First-principles data

crystal & space group & case & theory & remark & result \\
\hline
hexagonal AlB₈NbTa₂ & P6/mmm & - & r2SCAN meta-GGA & metallic, and in good metals electrons carry most of the heat & bulk over shear modulus 1.57; longitudinal sound speed 7.45 km/s; transverse sound speed 4.37 km/s; mean sound speed 4.84 km/s; Debye temperature 692 K; minimum lattice thermal conductivity 2.1 W/(m K) \\
orthorhombic CaMnS₃Sr & Pnma & - & r2SCAN meta-GGA & - & distance to the next valence band of its spin 0.00 eV \\
rhombohedral CdF₆Pd & R3̄ & - & r2SCAN meta-GGA & - & gap slope with pressure 46.9 meV/GPa; computed gap slope with log volume -1.48 eV; computed least direct gap slope with log volume -1.48 eV; hydrostatic bulk modulus 31.5 GPa \\
hexagonal CuGeSc & P6̄2m & - & r2SCAN meta-GGA & - & elastic constant (C11) 198 GPa; elastic constant (C12) 56.9 GPa; elastic constant (C13) 77.7 GPa; elastic constant (C33) 208 GPa; elastic constant (C44) 90.5 GPa \\
monoclinic Ag₂CdS₃SeSi & Cm & - & r2SCAN meta-GGA & - & mean electron effective mass 0.21 electron masses \\
monoclinic Rb₂Sb₂Se₆U & C2/m & antimony-121 Mössbauer spectra & r2SCAN+rVV10 & - & isomer shift against InSb (Sb) -8.13 mm/s; quadrupole coupling (Sb) 1.44 mm/s; field gradient Vzz (Sb) -3.29 ×10²¹ V/m²; field gradient's asymmetry (Sb) 0.32 \\
tetragonal BaIn₂Rh₂ & P4/nmm & - & r2SCAN meta-GGA & - & states at the Fermi level per eV per atom of its element (Ba 5d) 0.33; states at the Fermi level per eV per atom of its element (Rh 4d) 0.40; states at the Fermi level per eV per atom of its element (In 5s) 0.067; states at the Fermi level per eV per atom of its element (In 5p) 0.40 \\
hexagonal SSe₃W₂ & P6̄m2 & - & GW (G0W0@r2SCAN) & - & computed least direct gap 1.11 eV; quasiparticle weight at valence top 0.76; quasiparticle weight at conduction bottom 0.76; computed band gap with spin-orbit coupling 0.90 eV; computed least direct gap with spin-orbit coupling 0.90 eV \\